[r²SCAN] LiAgF2 (R-3m), -3% uniaxial strain along [1-100]: mh* (harmonic average over directions) = 1.089 m₀, total energy per atom referenced to zero strain = 2.800 meV per atom, uniaxial tensile stress (negative in compression) = -2.553 GPa
[r²SCAN] ordered Sn0.125Ge0.75Si0.125 (P3m1, no. 156): cell parameter a = 4.070 Å, c-axis lattice parameter = 13.36 Å, ρ = 5.050 g cm⁻³, mean NN distance = 2.460 Å
[PET-OMat-S (machine-learned potential)] smithsonite (ZnCO3) (R-3c, no. 167), (10-10) biaxial strain, ε = +1.5%: total energy per atom referenced to zero strain = 2.713 meV per atom, mean biaxial stress (tension positive) = 2.703 GPa
[WC] ordered EuS0.5Te0.5 (R-3m, no. 166): net magnetic moment μ = 3.5 μ_B/atom
[r²SCAN] SnMgO2, sheet, -3% uniaxial strain along a shortest lattice vector (remark: doubtful): ionization potential (IP) = 3.5 eV
[rev-vdW-DF2] FeVN2Cl2 (P-6m2, no. 187): electronic density of states near the Fermi level (within about 0.2 eV) = 0.443 states/eV per atom, spin polarization near EF = 17.72 %, maximum spin magnetic moment on a single atom = 3.401 Bohr magnetons
[r²SCAN] Cd3SeTe2 (P-3m1, no. 164): electronic density of states near the Fermi level (within about 0.2 eV) = 0.237 states/eV per atom
[r²SCAN] rocksalt TaC (Fm-3m, no. 225): electronic density of states near the Fermi level (within about 0.2 eV) = 0.304 states/eV per atom, Fermi-surface average of vF = 9.998 10⁵ m/s
[GGA-PBEsol] FeSiAs (F-43m, no. 216): calculated band gap Eg = 0.0 eV
[LDA] SnPBr (P3m1, no. 156), fixed SnAsBr cell (remark: without LO-TO splitting): highest optical phonon frequency at Γ = 296 cm⁻¹
[GGA-PBEsol] AgNiAsCl (R3m, no. 160), under an applied pressure of 20 GPa: calculated band gap Eg = 0.0 eV
[GGA-PBEsol] TaNbMo3 (Cm, no. 8), -1% uniaxial strain parallel to [010]: average volume per atom = 16 Å3/atom